Task: estimate the EAM (force field) result for Pd5PtAl2 (space group I4/mmm, no. 139) (remark: doubtful: the cell and its end members may not have kept one structure).
Answer: energy relative to the composition-weighted average of Pt3Al and Pd3Al in their Pm-3m forms 20.89 meV atom⁻¹